Simulation summary

Fr2AmCl8 (space group C2/m); r²SCAN+rVV10 shifted to the HSE06 gap; refractive index in the long-wavelength limit: 1.82; high-frequency relative permittivity: 3.30; refractive index at a wavelength of 589 nm: 2.01; long-wavelength Δn: 0.177; Δn at 589 nm: 0.435; threshold energy for direct absorption of 1 per micrometer: 2.12 eV
AuBi$_{4}$Ni (space group No. 15); r²SCAN+rVV10; optical dielectric constant (real part, 633 nm): -5.5; imaginary part of the dielectric constant at a wavelength of 633 nm: 28
CoNiS$_{2}$Sb$_{2}$ (space group No. 4); r2SCAN meta-GGA; principal EFG component V$_{zz}$ at the Ni site: -1.33 ×10²¹ V/m²; asymmetry parameter η of the Ni EFG tensor: 0.32; absolute value of eQV_zz/h at the nickel nucleus: 5.22 MHz; highest zero-field quadrupole resonance frequency of the Ni nuclei: 2.65 MHz; principal EFG component V$_{zz}$ at the Co site: -1.39 ×10²¹ V/m²; asymmetry parameter η of the Co EFG tensor: 0.52
ClNdO$_{4}$S (space group No. 14); r2SCAN meta-GGA; S–O nearest-neighbor distance: 1.45 angstrom; Nd–O nearest-neighbor distance: 2.40 angstrom; Nd–Cl nearest-neighbor distance: 2.88 angstrom
Al$_{2}$Ge$_{4}$Sr$_{3}$ (space group No. 12); r2SCAN meta-GGA; stiffness coefficient c$_{44}$: 33.3 GPa; stiffness coefficient c$_{55}$: 37.7 GPa; stiffness coefficient c$_{66}$: 45.9 GPa; stiffness coefficient c$_{15}$: 2.3 GPa; stiffness coefficient c$_{25}$: -5.3 GPa; stiffness coefficient c$_{35}$: -0.8 GPa
MoNbTaV (space group No. 44); r2SCAN meta-GGA; mean Bader effective charge Q$_{B}$ of Ta: 0.16 e; mean Bader effective charge Q$_{B}$ of Nb: 0.22 e; mean Bader effective charge Q$_{B}$ of V: 0.41 e; mean Bader effective charge Q$_{B}$ of Mo: -0.79 e
(C$_{6}$H$_{8}$N$_{4}$)Cl$_{2}$ (space group No. 12); r²SCAN+rVV10; formation energy relative to the convex hull: 184 meV per atom; E$_{coh}$: 4.58 eV atom⁻¹; mass density: 1.57 g/cc
Cu$_{8}$Mo$_{12}$O$_{48}$Zn$_{7}$ (space group No. 1); r²SCAN+U; formation energy from the elements: -1.67 eV atom⁻¹